Simulation summary

| formula | system | functional | remark | result |
|---|---|---|---|---|
| bare Si0.5Ge0.5(100), with buckled dimers (p(2×2)) | one impact of a neutral 15 eV Ar atom, incident along the normal, aimed at a point 0.1 Å from the highest atom, which is Ge, on a line that passes 0.09 Å from Ge at the top and 1.84 Å from Ge 1.7 Å below the top, slab at 0 K, at the moment of the greatest force on the projectile | r²SCAN+rVV10 on r²SCAN geometries | not checked against measurements; one trajectory, not a mean | E_pot − E_pot(slab at rest, projectile at ∞) 9.27 eV |
| (La, Ta) co-doped rutile TiO2 with 1 La and 1 Ta on Ti sites in 8 formula units | most stable of the configurations tested, unstressed P1 structure, axes as in ideal rutile with a ≤ b | r²SCAN+rVV10 | this method missed its lab check; the rutile cell is partly reconstructed; the cell is polar, so this may be a frozen ferroelectric's response; undoped rutile TiO2 comes out much too soft | ratio of the soft-mode dielectric strength to the ionic permittivity along b 0.15 |